With rev-vdW-DF2, we obtain for CH₃OH* → CH₃* + OH* on Rh(111) precovered with 6.0 Cl atoms/nm² (simulation cell of 1.01 nm² in the surface plane) a C-O distance in the transition state (breaking bond) of 2.09 Å, a magnitude of the transition state's imaginary frequency (rigid slab) of 433 cm-1, a net Bader charge on the adsorbate in the transition state of -0.18 e and a zero-point correction to the forward barrier of -0.16 eV.
With rev-vdW-DF2, we obtain for the reaction CH2CO* → CH2C* + O* on Mo(321) a C-O distance in the transition state (breaking bond) of 1.70 Å, a magnitude of the transition state's imaginary frequency (rigid slab) of 464 cm-1, a net Bader charge on the adsorbate in the transition state of -1.67 e and a zero-point correction to the forward barrier of -0.05 eV.